DFT results

ordered Cd0.5Zn0.5O in Pna2_1, substitutional aluminum impurity at the zinc site (Al_{Zn}), in the growth environment that most promotes this defect | r²SCAN with HSE06 band edges (remark: Its formation energy is below zero at every Fermi level, so either the crystal takes up this defect in bulk, or a competing phase that would limit it isn't listed) | E_form (EF at midgap) -1.35 eV
Na2 O2 Pd1 in Immm, substitutional chlorine impurity at the oxygen site (Cl_{O}) | r²SCAN with HSE06 band edges (remark: further charges may be stable) | transition level ε(+/0) measured from the VBM 1.82 eV | donor ionization energy (+/0) 1.29 eV
Ge1 O4 Pd1 in C2/m, interstitial hydrogen atom (H_{i}) | HSE06 (remark: further charges may be stable) | transition level ε(+/0) measured from the VBM 2.21 eV | donor ionization energy (+/0) 0.90 eV
Se1 Zr2 in Pnnm, (010) slab, outermost layer Zr, subsurface ZrSe | r2SCAN | work function 3.84 eV
NASICON-type NaSn2(PO4)3 in R-3c, substitutional terbium impurity at the sodium site (Tb_{Na}) | r²SCAN with HSE06 band edges (remark: further charges may be stable; 4f levels left out) | transition level ε(2+/0) measured from the VBM 3.08 eV | transition level ε(2+/0) measured down from the CBM 2.28 eV
N1 Rh1 Sr2 in P4/mmm, (001) slab, outermost layer half a plane of Rh, subsurface Sr2N | r²SCAN+rVV10 | mean in-plane tensile surface stress 0.4 N/m
MgHgSi2P4 in I-4, Tb on Hg's site | r²SCAN with HSE06 band edges | unpaired electron count excluding 4f shells at charge +1 0.00 | unpaired electron count excluding 4f shells at charge 0 1
Ca1 Ge1 Li2 O4 in I-42m, oxygen vacancy defect (v_{O}) | HSE06 (remark: further charges may be stable) | transition level ε(2+/+) measured from the VBM 2.33 eV | transition level ε(2+/+) measured down from the CBM 3.84 eV | transition level ε(+/0) measured from the VBM 2.51 eV | donor ionization energy (+/0) 3.66 eV
Rh0.5Al1.5O3 in R-3c, random mixed crystal | HSE06 | computed E_gap 3.79 eV
Fe0.375Pb0.625S in Fm-3m, random mixed crystal | r²SCAN+rVV10 (remark: The cell didn't keep the structure that is given, since its atoms moved up to 1.3 Å from their sites and it was strained by 6%, so its values are those of a distorted form) | site-averaged size of the atomic-sphere spin moment on iron 3.26 μ_B
C5H5CoN5O3 in P-1, (010) slab, outermost layer N, subsurface H, from the bulk band edges | HSE06 | E_vac − E_CBM 4.25 eV
Ba1 O3 Sr2 in Immm, barium vacancy defect (v_{Ba}), in the growth environment that most promotes this defect | r²SCAN with HSE06 band edges | E_form (EF at midgap) 0.30 eV
beta-Si3N4, substitutional magnesium impurity at the silicon site (Mg_{Si}) | HSE06 (remark: further charges may be stable) | acceptor ionization energy (0/−) 0.67 eV | transition level ε(0/−) measured down from the CBM 5.10 eV | transition level ε(−/2−) measured from the VBM 1.45 eV | transition level ε(−/2−) measured down from the CBM 4.31 eV
Ba1 In4 Ir1 in Pmma, (101) slab, outermost layer In, subsurface Ba | r2SCAN | work function 3.55 eV
Ba2 Ge2 Te5 in Pna2_1, substitutional antimony impurity at the tellurium site (Sb_{Te}), at (0.06, 0.68, 0.95), Wyckoff 4a | r²SCAN+rVV10 with HSE06 band edges | PL FWHM (300 K, electron capture, initial charge 0) 0.24 eV
Pd1 Sb2 Sr1 in Cmcm, (001) slab, outermost layer Pd1 Sb2 Sr1, subsurface Pd1 Sb2 Sr1 | r²SCAN+rVV10 | γ_surf 0.67 J/m^2
Al5 Au1 Te8 in P-42m, neutral tellurium vacancy defect (v_{Te}), tellurium-rich environment, lattice site 4n at (x, y, z) = (0.27, 0.27, 0.88) | r²SCAN+rVV10 | unrelaxed defect formation energy 3.45 eV | ΔM_net 0.0 μ_B
Ca1 Ge4 O9 in C2, (001) slab, outermost layer O, subsurface Ge, from the bulk band edges | r2SCAN | E_vac − E_CBM 4.19 eV
wolframite-type MgWO4 in P2/c, (110) surface, ending in O over O | r2SCAN | γ_surf 1.03 J/m^2
Pd1 Pt1 Sr1 in Imma, (101) slab, outermost layer half a plane of Pt, subsurface Sr | r2SCAN | work function 2.62 eV
K2NiF4-type Sr2FeO4, (110) slab, outermost layer half a plane of O, subsurface Sr2FeO2 | r2SCAN | γ_surf 0.82 J/m^2
In1 Se3 Si1 in P-31m, substitutional nitrogen impurity at the selenium site (N_{Se}) | r²SCAN+rVV10 with HSE06 band edges | transition level ε(+/−) measured from the VBM 1.04 eV | transition level ε(+/−) measured down from the CBM 0.60 eV
Al3 Ca8 in P-1, (1-10) slab, outermost layer Ca, subsurface Ca and Ca2Al2 | r2SCAN | mean in-plane tensile surface stress 0.3 N/m
Nb8 Ru1 in I4/mmm, (101) slab, outermost layer half a plane of Nb2Ru, subsurface 3 Nb | r2SCAN | Ru surface-atom displacement along the outward normal, referenced to the slab center -0.44 Å | Nb surface-atom displacement along the outward normal, referenced to the slab center -0.23 Å
Co4 Ge6 Mn1 in I-42m, (101) slab, outermost layer half a plane of MnGe, subsurface Ge | r2SCAN | γ_surf 1.43 J/m^2
C28H24CoN4O10 in P-1, (101) slab, outermost layer H, subsurface H2O (out of H3O), H2O (out of H2ON), CON (out of C2ON), C, CH (out of CH2O) and C, from the bulk band edges | r²SCAN+rVV10 | E_vac − E_CBM 3.97 eV
Co1 P1 Zr4 in P4/mcc, (101) slab, outermost layer 2 Zr, subsurface CoP | r2SCAN | γ_surf 1.77 J/m^2
Ag1 Bi2 In1 S5 in Cmc2_1, sulfur vacancy defect (v_{S}), under growth conditions most conducive to the defect, on the 4a site at (0, 0.43, 0.93) | r²SCAN with HSE06 band edges | formation energy at the VBM for charge state +2 -0.88 eV | formation energy at the VBM for charge state 0 0.74 eV | formation energy at the VBM for charge state -1 2.28 eV | formation energy at the VBM for charge state -2 3.58 eV
Bi1 Sb3 Te6 in Cm | r²SCAN+rVV10 | exfoliation energy 19.8 meV/Å² | E_exfol/atom 64 meV atom⁻¹ | electrostatic potential step across the monolayer 0.01 eV
ordered SrZr0.75Ti0.25O3 in P-1, substitutional aluminum impurity at the zirconium site (Al_{Zr}), at (0, 0, 0.5) on the 1b Wyckoff position | r²SCAN with HSE06 band edges (remark: further charges may be stable) | E_ZPL (electron capture, initial charge 0) 3.24 eV | Franck-Condon shift dFC for capture of an electron by a center of charge 0 1.23 eV | average phonon energy for electron capture in charge state 0 55 meV | lower-bound estimate of the Huang–Rhys parameter S for electron trapping in charge state 0 22.4 | classical CC-diagram barrier to nonradiative electron trapping by a defect of charge 0 0.82 eV | PL peak position for radiative electron capture by the 0 charge state 2.01 eV
Cl2 I1 In1 in C2/m | r²SCAN+rVV10 | computed Eg (monolayer) 3.28 eV | computed minimum vertical band gap of the free-standing layer 3.32 eV | computed monolayer bandgap with SOC 3.14 eV
Ge0.5Ru0.5O2 in P4_2/mnm, random mixed crystal | r2SCAN | site-averaged size of the atomic-sphere spin moment on ruthenium 0.96 μ_B